Simulation summary

Compound & Space group & Method & Calculated direct band gap [eV] \\
\hline
BaPtGeO6 & P312 & HSE06 & 0.95 \\
triclinic C$_{28}$H$_{40}$Cl$_{4}$N$_{2}$Nb & P1 & r2SCAN+rVV10 & 1.13 \\